silicon (space group Fd-3m) with a substitutional vanadium concentration of 1.5×10²¹ atoms/cm³ (3.12 at.%), periodic array of neutral dopants, at the undoped r2SCAN lattice, no spin-orbit coupling by HSE06 on r2SCAN geometries (remark: not checked against measurements; unreliable, as the coarse k-mesh may polarize the carriers falsely; its carriers are neither clearly free nor bound) => conduction band edge spin splitting (minority minus majority) -0.027 eV
R3m InGaZnO4 with 25% of the Zn atoms replaced by Ti (3.1×10²¹ cm⁻³), crystal with Ga and Zn in separate layers, periodic array of neutral dopants, at the undoped r2SCAN lattice, site symmetry m, no spin-orbit coupling by HSE06 on r2SCAN geometries (remark: not checked against measurements; another form is close in energy, and other methods may prefer it; unreliable, as the coarse k-mesh may polarize the carriers falsely) => conduction band edge spin splitting (minority minus majority) 0.033 eV